Calculations on the etch step (*As)2(*AsH)GaCl → the surface without it + GaCl(g) (GaCl leaving; once the site has reacted with 1 HCl) on bare GaAs(110) slab (cell area 1.35 nm²) with r2SCAN+rVV10 yield a change in the cell's outward dipole (after the step, with any gaseous product gone, from the surface before the step) of 0.22 e Å.